Calculated properties

crystal & case & functional & remark & relative energy of the initial configuration (zero: neutral passivated defect alone + gaseous HF) [eV] & energy at the top of the reaction barrier, taking the isolated uncharged passivated site plus HF in vacuum as zero [eV] & reaction energy for infinitely separated reactants and products [eV] \\
\hline
Ge dangling bond with mixed back-bonding (two Si, one Ge) near SiO₂-covered relaxed Si₀.₅Ge₀.₅(001) & 0.5 Å into the Si0.5Ge0.5 from interface 2, total charge 0, reaction: Ge-H + HF → Ge-F + H2 & HISS & one path at one site in one model; not checked against measurements & 0.12 & 1.82 & -0.09 \\
•Si≡O3 defect near the interface of SiO₂ on Si-strained Si₀.₇₅Ge₀.₂₅(110) & 4.3 Å into the amorphous SiO2 from interface 2, total charge 0, reaction: Si-H + HF → Si-F + H2 & RPBE & one path at one site in one model; not checked against measurements & 0.18 & 1.78 & -1.11 \\